1. Y2VAsO8 (space group I-4): vdW-DF3-opt2 (remark: doubtful) electron effective mass m* 3.92 m0